Calculated properties

NpCCl [#12] by r2SCAN+rVV10 -> sizes of spin moments (with spin-orbit coupling, Np) 2.94 μB
Ti12PtIn3 [#123] by r2SCAN -> magnetisation 0.67 T, spin polarisation at Fermi level 39 %